1. tetragonal ordered Hf0.5Zr0.5Si0.5Ge0.5O4 [I-4m2, no. 119]: WC (remark: doubtful: it includes the strain energy of another functional's geometry) energy relative to the composition-weighted average of Hf2SiGeO8 and Zr2SiGeO8 in their I-4m2 forms -0.429 meV/atom